Calculations on anatase-phase TiO$_{2}$ in which 1 Y and 1 P replace Ti atoms in a cell of 8 formula units (lowest-energy arrangement identified, zero stress, space group Cm (No. 8)) with r²SCAN+rVV10 (remark: not checked against measurements; the anatase cell is partly reconstructed) yield a min(a, b, c) of 3.525 angstrom, an intermediate lattice parameter of 3.771 angstrom, a largest lattice constant of 10.377 angstrom, a formula unit volume V$_{fu}$ of 34.20 Å³ and a maximum ionic displacement relative to the ideal sites of 1.14 angstrom.
With r²SCAN+rVV10, we obtain for anatase-phase TiO$_{2}$ in which 1 Lu and 1 Ta replace Ti atoms in a cell of 8 formula units (most stable configuration found, fully relaxed cell, P2 symmetry) (remark: not checked against measurements) a min(a, b, c) of 3.831 angstrom, an intermediate lattice parameter of 3.831 angstrom, a largest lattice constant of 9.784 angstrom, a formula unit volume V$_{fu}$ of 35.91 Å³ and a maximum ionic displacement relative to the ideal sites of 0.19 angstrom.